The (101) surface of anti-Ruddlesden-Popper Sr4P2O (I4/mmm) (ending in SrO over Sr, from the bulk band edges) was studied in HSE06, where its ionization potential equals 2.60 eV. Within r²SCAN with HSE06 band edges, a Mn-for-Bi substitution in Sr2Bi2O2S3 (#12) (in the growth that favours it most) is found to have a formation energy with Fermi level at valence band top (charge +3) of 0.29 eV. Within r²SCAN+rVV10 with HSE06 band edges, interstitial H in Cs2Te3 (Cmc21) (in the growth that favours it most) is found to have a formation energy with Fermi level at valence band top (charge +1) of 0.68 eV, a formation energy with Fermi level at valence band top (charge 0) of 1.42 eV and a formation energy with Fermi level at valence band top (charge -1) of 2.47 eV. Within r2SCAN, the (11-20) surface of NiRh3Ga2 (P-3m1) (ending in NiRh3Ga2 over NiRh3Ga2) is found to have a work function of 4.76 eV. the (100) Pr3Mn4Sn4 surface (#71) (Pr3Mn4Sn4 termination above Pr3Mn4Sn4) was studied in r2SCAN, where its tensile surface stress averaged over directions equals 0.9 N/m. A Mg-for-Al substitution in Ba2YAlSe5 (#2) (in the growth that favours it most) was studied in r²SCAN+rVV10 with HSE06 band edges (remark: further charges may be stable), where its formation energy with Fermi level in mid gap equals 0.32 eV. the (10-1) Mo2SbS2 surface (#11) (Sb termination above S) was studied in r2SCAN, where its work function equals 4.74 eV. Within r2SCAN, the (100) ZrCo4Zn surface (#216) (half a layer of Zn termination above 2 Co) is found to have a surface energy of 2.22 J/m². A Li-for-Zn substitution in ordered Mg0.25Zn0.75Se (#121) (site 4d at 0 0.5 0.25) was studied in HSE06 (remark: further charges may be stable), where its transition level above valence band (+1/-1) equals 0.07 eV and its transition level below conduction band (+1/-1) equals 2.61 eV. The (201) surface of bismuthinite (Bi2S3) (S termination above 2 Bi) was studied in r²SCAN+rVV10, where its outer atoms move out from slab middle (S) equals -0.09 Å. Within r2SCAN, the (001) La3Ta2N5S2 surface (#139) (S termination above La) is found to have an outer atoms move out from slab middle (S) of 0.02 Å. Within r2SCAN, the (10-10) RbPbIO6 surface (#182) (Pb (out of PbI) termination above 2 O, 2 O, I (out of PbI) and 2 O) is found to have a tensile surface stress averaged over directions of 0.3 N/m.